Simulation summary

- Mg14NbCu in P-6m2, neutral magnesium vacancy (V_{Mg}) (next to 10 Mg and 2 Nb), pure-element reservoirs, 48-atom supercell: AM05 (remark: doubtful: it includes the strain energy of another functional's geometry) formation energy E_f 1.67 eV